Calculated properties

Formula	Space group	Functional	E_mix (ref. Cd₂Sn₂P₃Sb and Cd₂Pb₂P₃Sb, both C2) [meV atom⁻¹]
Cd2SnPbP3Sb	P1	DFT (r2SCAN)	0.193